formula  symmetry  case  theory  theoretical direct gap E_g,dir [eV]  measured
beta-Ga2O3  -  ε_biax = +1.2% in the (001) plane  HSE06@PBE  3.831  unstrained Ga2O3 (β, C2/m): smallest direct gap 4.9 eV (ARPES)
ordered Cd0.25Mg0.75S  Amm2, orthorhombic  -  HSE06@PBE  3.576  -